When Sc6IrAg5 (Immm) is calculated with r2SCAN meta-GGA, the interband ε2 (0.5 eV) is 65, the interband ε2 (0.75 eV) is 23, the interband ε2 (1 eV) is 14, the interband ε2 (1.25 eV) is 11, the interband ε2 (1.5 eV) is 9.8 and the interband ε2 (2 eV) is 8.1.

We ran r2SCAN meta-GGA on MgIn2 (Immm) and found that its interband ε2 (3 eV) is 4.6 and its interband ε2 (5 eV) is 0.84.

We ran r2SCAN meta-GGA on Sr2RhPtZn (Imm2) and found that its interband ε2 (3 eV) is 9.2 and its interband ε2 (5 eV) is 4.4.

We ran r2SCAN meta-GGA on La2IrSn8 (P4/mmm) and found that its interband ε2 (3 eV) is 16 and its interband ε2 (5 eV) is 7.3.

When anti-NiAs-type NbN is calculated with r2SCAN meta-GGA, the interband ε2 (0.5 eV) is 3.4, the interband ε2 (0.75 eV) is 4.7, the interband ε2 (1 eV) is 5.8, the interband ε2 (1.25 eV) is 8.4, the interband ε2 (1.5 eV) is 12 and the interband ε2 (2 eV) is 15.

When Sr2Ag3In (Cm) is calculated with r2SCAN meta-GGA, the interband ε2 (3 eV) is 5.2 and the interband ε2 (5 eV) is 4.0.

When Nd2NiB10 (Pbam) is calculated with r2SCAN meta-GGA, the interband ε2 (0.5 eV) is 38, the interband ε2 (0.75 eV) is 26, the interband ε2 (1 eV) is 19, the interband ε2 (1.25 eV) is 13, the interband ε2 (1.5 eV) is 11 and the interband ε2 (2 eV) is 14.

We ran r2SCAN meta-GGA on Ti4GeC2Bi (P-6m2) and found that its interband ε2 (3 eV) is 14 and its interband ε2 (5 eV) is 12.

We ran r2SCAN meta-GGA on Rh2IrSn4 (C2/m) and found that its interband ε2 (3 eV) is 15 and its interband ε2 (5 eV) is 9.4.

When ScPtGaSi (Amm2) is calculated with r2SCAN meta-GGA, the interband ε2 (3 eV) is 16 and the interband ε2 (5 eV) is 10.

When Sc2MgTiC (P4/mmm) is calculated with r2SCAN meta-GGA, the interband ε2 (3 eV) is 12 and the interband ε2 (5 eV) is 7.7.

We ran r2SCAN meta-GGA on Ag7Zn2GaSn2 (Cmmm) and found that its interband ε2 (3 eV) is 8.1 and its interband ε2 (5 eV) is 3.8.

When Sc2FeCu (Fm-3m) is calculated with r2SCAN meta-GGA, the interband ε2 (0.5 eV) is 30, the interband ε2 (0.75 eV) is 35, the interband ε2 (1 eV) is 47, the interband ε2 (1.25 eV) is 38, the interband ε2 (1.5 eV) is 28 and the interband ε2 (2 eV) is 16.

When Sc4C5 (Pbam) is calculated with r2SCAN meta-GGA, the interband ε2 (3 eV) is 7.6 and the interband ε2 (5 eV) is 7.1.

When SrCu2P2 (I4/mmm) is calculated with r2SCAN meta-GGA, the interband ε2 (0.5 eV) is 7.2, the interband ε2 (0.75 eV) is 6.2, the interband ε2 (1 eV) is 8.2, the interband ε2 (1.25 eV) is 9.0, the interband ε2 (1.5 eV) is 17 and the interband ε2 (2 eV) is 12.

When ScTiFeCo (F-43m) is calculated with r2SCAN meta-GGA, the interband ε2 (3 eV) is 24 and the interband ε2 (5 eV) is 14.

We ran r2SCAN meta-GGA on Nb4InB2S (P-6m2) and found that its interband ε2 (3 eV) is 18 and its interband ε2 (5 eV) is 12.

When Ti3GaC (Cmcm) is calculated with r2SCAN meta-GGA, the interband ε2 (0.5 eV) is 30, the interband ε2 (0.75 eV) is 16, the interband ε2 (1 eV) is 14, the interband ε2 (1.25 eV) is 18, the interband ε2 (1.5 eV) is 20 and the interband ε2 (2 eV) is 19.

We ran r2SCAN meta-GGA on CaIr2Sb2 (P4/nmm) and found that its interband ε2 (0.5 eV) is 40, its interband ε2 (0.75 eV) is 36, its interband ε2 (1 eV) is 31, its interband ε2 (1.25 eV) is 26, its interband ε2 (1.5 eV) is 20 and its interband ε2 (2 eV) is 13.

When LaPd7P2 (I4/mmm) is calculated with r2SCAN meta-GGA, the interband ε2 (3 eV) is 13 and the interband ε2 (5 eV) is 9.6.

When Cu9Au2Zn (P4/mmm) is calculated with r2SCAN meta-GGA, the interband ε2 (0.5 eV) is 69, the interband ε2 (0.75 eV) is 24, the interband ε2 (1 eV) is 9.3, the interband ε2 (1.25 eV) is 4.5, the interband ε2 (1.5 eV) is 2.5 and the interband ε2 (2 eV) is 5.8.

When U2Co21B6 (Fm-3m) is calculated with r2SCAN meta-GGA, the interband ε2 (3 eV) is 17 and the interband ε2 (5 eV) is 9.0.

We ran r²SCAN+rVV10 on CuSbSe2 (Pm) and found that its interband ε2 (3 eV) is 12 and its interband ε2 (5 eV) is 7.5.

We ran r2SCAN meta-GGA on L10 CoNi and found that its interband ε2 (0.5 eV) is 32, its interband ε2 (0.75 eV) is 32, its interband ε2 (1 eV) is 35, its interband ε2 (1.25 eV) is 32, its interband ε2 (1.5 eV) is 28 and its interband ε2 (2 eV) is 22.